Compound & Space group & System & Theory & ²⁷Al quadrupolar coupling constant [MHz] & Site spin magnetisation (Voronoi-cell integration) [electrons] \\
\hline
alpha-Al2O3 & R-3c & vacancy of O, charge +1, spin 1/2, about C2 symmetry, nucleus: Al with 5 O at 1.84 to 1.95 Å, with the most spin, mean of 2 alike & PBEsol on HSE06 geometries & 7.05 & 0.210 \\